First-principles data

According to HSE06, the point defect Te_As in In2Al2P3As in Fmm2, no. 42 (1 out of 4) has a substitution energy E_sub of 1.39 eV. According to TM, the point defect Ti_P in Ag3PSe4 in Pmn2_1, no. 31 (1 out of 4) (remark: doubtful: it includes the strain energy of another functional's geometry) has a substitution energy E_sub of -2.15 eV. According to PBEsol, the point defect Fe_Nb in NbSi4C5 in P3m1, no. 156 (1 out of 7) has a substitution energy E_sub of -0.07 eV. According to PBEsol, the point defect Hg_In (site 1 of 2) in Y3Sc3In2N8 in Pm, no. 6 (1 out of 4) has a substitution energy E_sub of 2.66 eV. At the r2SCAN level, the point defect Cu_Mo in beta-MoSi2 (1 out of 9) shows a substitution energy E_sub of 3.68 eV. At the r2SCAN level, the point defect S_Si in cubic BaSi2 (1 out of 32) (remark: doubtful: it includes the strain energy of another functional's geometry) shows a substitution energy E_sub of -0.75 eV. According to MS-B86bl, Cd substituting for Ga in YPd5Ga in P4/mmm (1 in 4) (remark: doubtful: it includes the strain energy of another functional's geometry) has a substitution energy E_sub of 2.22 eV. At the r2SCAN+rVV10 level, the point defect Br_I (site 2 of 2) in GaI2 in C2, no. 5 (1 out of 16) shows a substitution energy E_sub of -0.39 eV. At the vdW-DF-cx level, the point defect S_B in AlB2-type ZrB2 (1 out of 16) (remark: doubtful: it includes the strain energy of another functional's geometry) shows a substitution energy E_sub of 3.70 eV. At the rVV10 level, Se substituting for S (1-fold site) in PbN2S2 in P212121 (1 in 16) shows a substitution energy E_sub of 0.33 eV. At the r2SCAN level, the point defect P_O in La2OS2 in Ibam, no. 72 (1 out of 6) shows a substitution energy E_sub of 7.16 eV. According to MACE-MPA-0 (machine-learned potential), In substituting for Sn in URuSn in P31m (1 in 9) has a substitution energy E_sub of 0.57 eV.